Computed values

compound & space group & case & method & remark & result \\
\hline
Co_2/SiO2(101) (α-cristobalite, 4.9 Si-CH3 nm⁻²) & - & minimum-energy configuration found, non-reacted with the surface & r²SCAN+rVV10 & this method missed its lab check; rests on an intact structure that is metastable against reacting with the surface & energy gain per atom on clustering of isolated adatoms (positive if clustering is favourable) 0.93 eV; dissociation energy for loss of one atom as an isolated adatom 1.87 eV; mean adsorption energy per atom relative to free atoms (positive = exothermic) 1.48 eV \\
bare amorphous InGaZnO4 & - & surface O atom (bonded to 2 Ga, and to Si of the adsorbate; 0.4 Å below the adsorbate-free surface's top heavy atom) beside reacted SiMe3Cl (split into C3H9Si (on O) and Cl (on Zn)), coverage 0.86 per nm² & PBEsol ΔSCF on r²SCAN+rVV10 geometries & its lab check passed, but had no case like this; one small patch, and a learned potential made the glass; other products may be lower & O 1s core-electron binding energy (CEBE) from the adsorbate-free substrate's vacuum level on a scale anchored to one measured line 537.96 eV; binding energy offset of the oxygen 1s photoemission peak from the substrate's own peak 1.88 eV \\
adsorbate-free Ru(0001) & - & one impact of a neutral 15 eV Ar atom, incident along the normal, aimed at a point 0.1 Å from the middle of the widest gap between the top atoms, on a line that passes 1.46 Å from Ru at the top and 1.58 Å from Ru at the top, slab at 0 K, at the moment of the greatest force on the projectile & r²SCAN molecular dynamics & one trajectory, not a mean & force felt by the impacting particle 19.4 eV/Å; distance between the projectile and the nearest Ru atom 1.83 angstrom; depth of the impinging particle referenced to the topmost atom of the host (positive downwards) -0.94 angstrom; projectile KE 3.06 eV \\
amorphous In-Ga-Zn-O (In:Ga:Zn = 10:1:1) & - & O atom (bonded to 4 In at 2.10 to 2.43 Å), no defects, quench #3 & LAK on r²SCAN geometries & such values missed their lab check; a learned potential made the glass; the sign means little, as η is near 1 & ¹⁷O quadrupolar coupling constant C_Q -2.47 MHz \\
slab model of the antipolar orthorhombic Pbca Hf0.5Zr0.5O2 (210) surface (free-standing, 5 cation layers) & - & pristine surface, alternating planes of hafnium and zirconium, indexed using lattice parameters 10.0, 5.2 and 5.1 Å & LDA on r²SCAN+rVV10 geometries & not checked against measurements & surface energy γ (mean of both faces) 1.92 J/m2; ΔE vs. bulk monoclinic (P21/c) 906.8 meV per cation; total energy of the corresponding bulk phase relative to the bulk m-phase (P21/c) 27.2 meV per cation; abs. face-to-face vacuum-level offset 0.18 eV \\
a free-standing (011) film of 8 cation layers cut from polar orthorhombic (Pca21) HfO2 & - & polar axis c, with 1 × (O replaced by 2 F) on each face per 37 Å² cell & r²SCAN on r²SCAN+rVV10 geometries & not checked against measurements; it may have no barrier to the lower form; only metastable & vacuum-level shift on going from the negatively to the positively polarised face -1.32 eV \\
the sixth transition state in the aqueous cleavage of the Si-N bond of Si(NH2)2F-N(SiH3)2 (a cluster model of silicon nitride) by water (helped by H3PO4) & - & 3 further explicit waters, etchant at 1 mol/L, associative path; at this point: H transfer & B3LYP-D4/C-PCM & - & length of the Si–N bond to the leaving group 1.903 angstrom; modulus of the imaginary frequency ωi 994 cm⁻¹ \\
amorphous In-Ga-Zn-O (In:Ga:Zn = 3:1:2) & - & O atom (bonded to 1 In and 2 Zn; 3.12 Å from the defect) at an O vacancy holding one H (charge -1; as H on metal; the missing O was bonded to 1 In, 1 Ga and 2 Zn; nearest metals Zn at 1.9 Å, Ga at 1.9 Å, Zn at 2.4 Å, In at 3.2 Å and Ga at 3.4 Å) & r2SCAN & such values missed their lab check; a learned potential made the glass; it may ionize in a larger cell; metals trap two of the electrons, and in HSE06 such forms are almost never as stable as charge +1 & ¹⁷O quadrupolar coupling constant C_Q 4.78 MHz; EFG tensor asymmetry 0.79 \\
amorphous In-Ga-Zn-O (In:Ga:Zn = 1:3:6) & - & O atom (bonded to 2 Ga and 1 Zn; to 3 Ga and 1 Zn without the defect; 2.08 Å from the defect) at an O vacancy (charge 0; the missing O was bonded to 2 Ga and 1 Zn; nearest metals Ga at 1.3 Å, Ga at 1.7 Å, Zn at 2.3 Å, Ga at 3.1 Å and Zn at 3.1 Å) & r2SCAN & such values missed their lab check; a learned potential made the glass; the sign means little, as η is near 1 & ¹⁷O quadrupolar coupling constant C_Q 2.84 MHz; EFG tensor asymmetry 0.92 \\
diamond cubic Si & Fd-3m & In on Si's site next to interstitial O, charge 0, spin 1/2, about Cs symmetry, nucleus: Si with 1 O at 1.64 Å and 3 Si at 2.33 to 2.35 Å, 3.18 Å from the atom with the most spin & HSE06 & the isotropic part lacks core polarization & isotropic hyperfine constant a(²⁹Si) -14.7 MHz; b(²⁹Si) (A∥ = a + 2b) -1.81 MHz \\
bare Co(0001) slab & - & F atom (bonded to Mo, and to Co of the surface; one of 3 alike) of intact adsorbed MoF6, at a coverage of 1.19/nm² & r²SCAN ΔSCF on r²SCAN+rVV10 geometries & its lab check passed, but had no case like this; at best metastable, as a reacted form is lower & BE(F 1s) relative to the Fermi edge with single-line experimental calibration 683.96 eV \\
aqueous cleavage of the Si-H bond of Si(SiH3)3-H (a cluster model of silicon) by two HF & - & direct mechanism with no adduct intermediate, 3 additional explicit waters, preformed etchant complex at 1 mol/L & ωB97M-V/C-PCM//B3LYP-D4 & this method missed its lab check; the change with temperature is unreliable & log10 k (Eyring, per bond, k in s⁻¹, 80 °C, 1 M preassociated etchant) -5.5 \\
missing oxygen atom in amorphous Ga-Zn oxide with an Ga-to-Zn atomic ratio of 2:1 & - & 4-site average, 2 Ga + 2 Zn around O, EF = E_CBM, chemical potential from ½O2 & HSE06 & a learned potential made the glass; not checked against measurements & E_form, charge state +2 4.62 eV; E_form, charge state 0 3.81 eV \\
amorphous In2O3 & - & O atom (bonded to 3 In at 2.04 to 2.06 Å), defect-free, quenched sample 2 & r²SCAN with semicore states & such values missed their lab check; a learned potential made the glass & ¹⁷O quadrupolar coupling constant C_Q 5.41 MHz \\
fifth transition state in the aqueous cleavage of the Si-N bond of Si(NH2)2-NH in the ring Si(NH2)2NH(SiH2NH)2 (a cluster model of silicon nitride) by water (helped by H3PO4) & - & 3 further explicit waters, etchant at 1 mol/L, associative path; at this point: Si-N breaks & B3LYP-D4/C-PCM & - & length of the Si–N bond to the leaving group 2.500 angstrom; modulus of the imaginary frequency ωi 152 cm⁻¹ \\
aqueous cleavage of the Sn-O bond of Sn(OH)3-OSn(OH)2CH3 (a cluster model of a tin-oxo resist) by H2O2 (keeping its O-O bond) & - & extra explicit waters: 3, etchant: 1 M, path: new group binds to the metal first & ωB97M-V/SMD//B3LYP-D4 & this method missed its lab check; includes the metal's uptake of water; the metal may hold too few waters; forms with a further bridge, which can be much lower, were left out & relative electronic energy of the product complex (separated reactants set to zero) -70.6 kJ mol⁻¹ \\
single Rh adatom on a free-standing pristine 1T-PtSe2 monolayer & - & at its energetically most favourable site & r²SCAN+rVV10 & - & distance from the sheet's mid-plane 0.46 angstrom; QTAIM charge of Rh 0.33 e; Hirshfeld magnetic moment of Rh 0.05 Bohr magnetons; total magnetic moment 1 Bohr magnetons; d_min(Rh–Se) 2.35 angstrom; d_min(Rh–Pt) 2.54 angstrom \\
interstitial C at the C54-TiSi2(001)/Ti-terminated TiN(111) coincidence interface & - & 1 solute atom/1.38 nm², supercell matching 7:19 surface cells, rotation θ = 4.2°, ε(TiN) = -3.1%, -3.6%, with a < b < c & r2SCAN & not checked against measurements; an idealized interface, with no sites tried inside the TiN; may not be fully relaxed; the host has moments that may be an artifact; the interface was relaxed in a higher electronic state; the conductor would break within itself first & interstitial-solute segregation energy to the TiN fracture surface from bulk TiSi2 (negative for favorable segregation) -1.94 eV \\
amorphous In-Ga-Zn oxide (In:Ga:Zn = 2:1:1) & - & Ga atom (bonded to 4 O; 3.42 Å from the defect) at interstitial H (charge -1; as a hydroxyl; nearest metals In at 2.5 Å, Zn at 2.5 Å, In at 2.6 Å, In at 2.6 Å and Zn at 2.7 Å) & r2SCAN & not checked against measurements; a learned potential made the glass; metals trap two of the electrons, and in HSE06 such forms are almost never as stable as charge +1; without the cell's charged background, about 0.2 eV higher per unit of positive charge; with the core hole its sign may differ & initial-state Ga 1s core-level shift (CLS) from the mean Ga binding energy in the defect-free film 0.04 eV; Ga 1s BE shift (initial state only, same atom, defective minus pristine) 0.14 eV \\
rock-salt MgO supercell with 1 of its 16 Mg atoms replaced by Be & - & (111) film clamped to the lattice of TiN, space group Cm, pseudocubic axes a ≤ b ≤ c & LDA & not checked against measurements & unit-cell edge length a 4.161 angstrom; b-axis length 4.162 angstrom; unit cell parameter c 4.162 angstrom; V/Z 18.02 Å³; maximum lattice angle deviation from 90° 0.5 degrees \\
orthorhombic nickel monosilicide & Pnma & H bound to the Ni vacancy, H coordinated by 1 Ni and 1 Si, vacancy formation energy included, H referenced to H2 gas and removed Ni to elemental Ni & r2SCAN & not checked against measurements & energy of solution ΔE_sol (ZPE not included) 2.76 eV; ZPE-corrected solution energy 2.81 eV \\
near-interface O vacancy in Si4O5N2/Si(001) & - & 4.7 Å into the amorphous Si4O5N2 from interface 1, total charge 0, reaction: among the atoms of Si-Si + H2, a step that breaks H-H and forms Si-H and Si-H & r²SCAN+rVV10 & one path at one site in one model; a more direct path may be much lower; may include a change elsewhere in the stack; not checked against measurements & apparent activation energy relative to the separated neutral site and gas-phase H2 1.20 eV \\
the gas-phase reaction SiH3(CF3) → SiH2 + CHF3 & - & - & r²SCAN-D4//PBE0-D3(BJ) & - & ΔH(298 K) of reaction 221.2 kJ mol⁻¹ \\
D022 Al3Nb(112) / 7.3 F atoms per nm² / D022 Al3Nb(112) junction & - & stack order bottom → top, close-packed atomic rows parallel, both electrodes aligned & PBEsol & the same calculation in r2SCAN missed its lab check; an idealized interface; the parted faces rebuild; a lower structure may exist & minimum work of separation 1.50 J/m2 \\